ordered Al0.75In0.25P0.75Sb0.25 (space group Pmm2)
functional: DFT-PBEsol
me*: 0.29 m_e

HfFeIrAl (space group F-43m)
functional: DFT (r2SCAN)
remark: doubtful
me*: 0.42 m_e

AgGaI4 (space group I-4)
functional: SOGGA
remark: doubtful
me*: 0.41 m_e

ordered Ga0.25Al0.625In0.125N (space group Pm)
functional: optB86b-vdW
me*: 0.26 m_e

Bi3SbO2S4 (space group Cm)
functional: DFT (LDA)
me*: 0.39 m_e

ordered In0.25Al0.75P0.25Sb0.75 (space group R3m)
functional: rSCAN
me*: 0.18 m_e

Ag3LuBr6 (space group R3)
functional: DFT (r2SCAN)
me*: 0.28 m_e

ZnIn3PTeSe3 (space group P1)
functional: DFT (r2SCAN)
me*: 0.13 m_e